{"compound": "Ti-alloyed polar Pca2₁ ZrO2 with Ti on 6.25% of cation sites", "system": "(001)-oriented film at 0% epitaxial strain, biaxial, one Zr30Ti2O64 special quasirandom structure, uniform switching in which polar layers become spacers and vice versa", "method": "DFT (LDA)", "remark": "not checked against measurements", "switching barrier [meV per formula unit]": 39.4, "energy of the reversed state relative to the start, with the dopants left in place [meV per formula unit]": 0.0, "spontaneous polarization (half the charge switched along c) [μC/cm²]": 56.7}
{"compound": "wurtzite GaN with Ca on 12.5% of the cation sites and Zr on 12.5% of the cation sites", "system": "stress-free, one quasi-random Ga36Ca6Zr6N48 cell, lowest unconstrained path found for polarization reversal in 48 formula units", "method": "DFT-PBEsol", "remark": "not checked against measurements", "switching barrier [meV per formula unit]": 69.2}
{"compound": "polar orthorhombic Hf0.5Zr0.5O2 (space group 29) with cation-site La at 6.25% and compensating O vacancies on 1.56% of the O sublattice", "system": "(001) layer, +1% biaxial strain, one quasi-random Hf15Zr15La2O63 structure, lowest polarization-inversion path found with no constraint on the path, 32 formula units", "method": "DFT-r2SCAN", "remark": "not checked against measurements", "switching barrier [meV per formula unit]": 17.0}
{"compound": "polar orthorhombic HfO2 (space group 29) with cation-site Mg at 6.25% and compensating O vacancies on 3.12% of the O sublattice", "system": "zero external stress, single Hf30Mg2O62 SQS cell, concerted ferroelectric switching by O migration across the cation layers via Pbcm", "method": "DFT-PBEsol", "remark": "not checked against measurements", "switching barrier [meV per formula unit]": 165.3, "energy of the reversed state relative to the start, with the dopants left in place [meV per formula unit]": 17.5, "spontaneous polarization (half the charge switched along c) [μC/cm²]": 68.9}
{"compound": "polar orthorhombic (Pca21) HfO2 with La on 12.5% of the cation sites, Ti on 6.25% of the cation sites and compensating vacancies on 3.12% of the O sites", "system": "stress-free, one quasi-random Hf26La4Ti2O62 cell, uniform polarization reversal with oxygen crossing the cation planes, through Pbcm", "method": "DFT-PBEsol", "remark": "not checked against measurements; the polar phase is strongly distorted; includes an atom's hop to another site", "switching barrier [meV per formula unit]": 214.9, "energy of the reversed state relative to the start, with the dopants left in place [meV per formula unit]": 83.1, "spontaneous polarization (half the charge switched along c) [μC/cm²]": 80.7}
{"compound": "Mg-doped wurtzite ZnO with Mg on 50% of cation sites, filling adjacent (0001) planes one after another", "system": "stress-free Zn24Mg24O48 supercell, coherent polarization reversal via the layered hexagonal structure", "method": "DFT-PBEsol", "remark": "not checked against measurements", "switching barrier [meV per formula unit]": 37.4, "energy of the reversed state relative to the start, with the dopants left in place [meV per formula unit]": 0.0}
{"compound": "polar orthorhombic (Pca21) Hf0.5Zr0.5O2 with Si on 3.12% of the cation sites and uncompensated vacancies on 1.56% of the O sites", "system": "stress-free, one quasi-random Zr16Hf15SiO63 cell, uniform polarization reversal with the polar and spacer layers swapping roles", "method": "HSE06 on r²SCAN+rVV10 geometries", "remark": "not checked against measurements; the band's highest image may be no saddle; may be too low, as this method's own top may lie elsewhere", "switching barrier [meV per formula unit]": 53.1}
{"compound": "GaN (wurtzite), Zn content 25% and Ti content 25% of cation sites", "system": "stress-free, single Ga24Zn12Ti12N48 special quasirandom structure, lowest-barrier path found without constraints for polarization reversal in 48 formula units", "method": "DFT-r2SCAN", "remark": "not checked against measurements", "switching barrier [meV per formula unit]": 86.1}
{"compound": "polar orthorhombic (Pca21) Hf0.5Zr0.5O2 with Gd on 6.25% of the cation sites and Ta on 6.25% of the cation sites", "system": "stress-free, one quasi-random Hf14Zr14Gd2Ta2O64 cell, lowest unconstrained path found for polarization reversal in 32 formula units", "method": "DFT (LDA)", "remark": "not checked against measurements; its saddle is one of uniform reversal", "switching barrier [meV per formula unit]": 39.9}
{"compound": "Si-alloyed polar Pca2₁ HfO2 with Si on 6.25% of cation sites", "system": "(111)-oriented film at +2% epitaxial strain, biaxial, one Hf30Si2O64 special quasirandom structure, uniform switching in which polar layers become spacers and vice versa", "method": "r²SCAN+rVV10", "remark": "not checked against measurements; the polar phase is strongly distorted; another path to the same state is lower", "switching barrier [meV per formula unit]": 23.4}
{"compound": "polar orthorhombic (Pca21) HfO2 with Sr on 3.12% of the cation sites and compensating vacancies on 1.56% of the O sites", "system": "stress-free, one quasi-random Hf31SrO63 cell, uniform polarization reversal with oxygen crossing the cation planes, through Pbcm", "method": "DFT-PBEsol", "remark": "not checked against measurements", "switching barrier [meV per formula unit]": 163.8, "energy of the reversed state relative to the start, with the dopants left in place [meV per formula unit]": -0.1, "spontaneous polarization (half the charge switched along c) [μC/cm²]": 65.7}
{"compound": "polar orthorhombic (Pca21) ZrO2 with Ca on 3.12% of the cation sites and Mo on 3.12% of the cation sites", "system": "stress-free, one quasi-random Zr30CaMoO64 cell, lowest unconstrained path found for polarization reversal in 32 formula units", "method": "DFT (LDA)", "remark": "not checked against measurements", "switching barrier [meV per formula unit]": 19.1}